Calculated properties

According to HSE12s, a slab cut parallel to the (010) plane of Ni$_5$Si (about 11 Å thick, with Co for the outermost Ni) (remark: doubtful) has a vacuum work function of 4.02 eV.

According to EAM (force field), NiAu$_5$ in C2/m, #12 (remark: doubtful: it relaxed to a cell whose proportions differ from the given one's by over 8%) has a lowest zone-center optical phonon frequency (negative if imaginary) of 53.41 cm^-1.

At the r2SCAN level, Ta substituting for W in W4MoO12 in I4/mmm (1 in 8) (remark: doubtful) shows a total spin magnetic moment of the cell of 4.131 μB.

At the HSE12s level, a (110) slab of Ba$_4$PtAg$_2$ in C2/m, #12 (4.5 Å film) (remark: doubtful: it includes the strain energy of another functional's geometry) shows a surface energy per unit area of 0.50 J m-2.

According to HSE06, a (100) slab of Rb$_3$Mn$_2$Br$_7$ in I4/mmm, #139 (7.9 Å film) (remark: not the ground state) has a net spin moment of 0.83 Bohr magnetons per atom.

At the MACE-MPA-0 (machine-learned potential) level, Zn substituting for Cu (next to 3 Au, 5 In and 6 Ni) in Ni5AuCu2In4 in P3m1 (1 in 6) shows a substitution energy E$_{sub}$ of -0.10 eV.

According to rev-vdW-DF2, the Mn$_{Cu}$ defect in Ag$_5$Cu in P$\bar{3}$m1, #164 (1 in 4) has a N(E) within ~0.4 eV of E$_F$ of 0.337 states/eV per atom, a near-E$_F$ spin polarization of -23.41 %, a total spin magnetic moment of the cell of 4.349 μB and a largest atomic spin magnetic moment of 3.994 μB.

According to r²SCAN+SOC, Au$_5$Sn in R32, #155 has a N(E) within ~0.4 eV of E$_F$ of 0.268 states/eV per atom.

At the r²SCAN+rVV10 level, the Ru$_{In}$ defect in CuAu-type CuInS$_2$ (1 in 8) shows a total spin magnetic moment of the cell of 1 μB and a largest atomic spin magnetic moment of 0.635 μB.

At the PBEsol level, ordered InAs$_{0.2}$Sb$_{0.8}$ in Imm2, #44 shows a heat of formation of -0.09 eV per atom.

At the HSE06 level, Pt2CuAl in P4/mmm shows a N(E) within ~0.4 eV of E$_F$ of 0.167 states/eV per atom.

According to r2SCAN, the neutral Vac$_{Ni}$ defect (site 1 of 2) in FeCoNiB$_3$ in Cm, #8 (36-atom cell, from the pure elements) has an E$_f$ of 1.76 eV.

At the PBEsol level, NaAgF$_2$ in P6$_3$/mmc, #194 shows an onset energy of strong light absorption (abs. coeff. 10/μm) of 4.007 eV, a 589 nm reflectivity of 8.393 %, a RI at 589 nm of 1.815, an Im(ñ) at 589 nm of 0.036, a RI at 193 nm of 1.592 and an Im(ñ) at 193 nm of 0.764.

At the HSE06+D3(BJ) level, a two-dimensional structure of Bi$_2$Sb$_2$S$_3$Te$_3$ in Pm, #6 (1 layer) shows a calculated energy band gap of 1.11 eV.

According to r2SCAN, the Al$_{Ni}$ defect in HfNi$_2$Si$_2$ in I4/mmm, #139 (1 in 10) has a N(E) within ~0.4 eV of E$_F$ of 0.408 states/eV per atom.

At the r²SCAN+D3(BJ) level, the neutral Pt$_{i}$ defect in Sr$_2$Ir$_3$PtGa$_4$ in P$\bar{4}$m2, #115 (30-atom cell, from the pure elements) shows an E$_f$ of 1.54 eV.

According to HSEsol, the Ag$_{Cu}$ defect in CuAl$_7$ in Fm$\bar{3}$m, #225 (12.5% Ag) (remark: doubtful: the k-mesh, or the interpolation on it, may be too coarse) has a N(E) within ~0.4 eV of E$_F$ of 0.309 states/eV per atom.

According to HSEsol, a (10$\bar{1}$0) slab of ordered Cd$_{0.5}$Hg$_{0.5}$S in R$\bar{3}$m, #166 (5.9 Å film) has an E$_{vac}$ − E$_{CBM}$ of 3.88 eV.

At the PBEsol level, a neutral N vacancy (site 3 of 8) in Sc4InGa3N8 in P3m1 (48-atom cell) (remark: doubtful: the moment doesn't fit the electron count, so bands are partly filled on this k-mesh) shows a total spin magnetic moment of the cell of 0.750 μB and a largest atomic spin magnetic moment of 0.064 μB.

At the TPSS level, the (010) surface of SrN6 in Fddd (8.6 Å film) shows an E$_{vac}$ − E$_{CBM}$ of 1.82 eV.

According to r2SCAN, Y2CuGe6 in Amm2 (remark: doubtful: it includes the strain energy of another functional's geometry) has a heat of formation of -0.44 eV per atom.

According to r2SCAN, a (10$\bar{1}$1) slab of AlB2-type TaB$_2$ in P6/mmm, #191 (4.1 Å film) has a vacuum work function of 4.69 eV. As measured, TaB2 (P6/mmm) has a work function of 4.09 eV (298 K).

According to rVV10, ordered NiBr$_{1.25}$Cl$_{0.75}$ in P1, #1 has a heat of formation of -0.57 eV per atom.

According to r²SCAN+rVV10, TaMo$_2$ in I4/mmm, #139 has a N(E) within ~0.4 eV of E$_F$ of 0.440 states/eV per atom.